a single Co adatom on bare WC(0001), ending in W by r2SCAN+rVV10 -> nearest W neighbor distance at the minimum-energy binding site 2.48 Å, Δz from the clean surface's topmost atom, at the most stable binding site 1.81 Å, Bader partial charge at the energetically preferred site -0.20 e, adatom local spin magnetic moment, magnitude, by Hirshfeld analysis at the energetically most favourable site 1.79 μB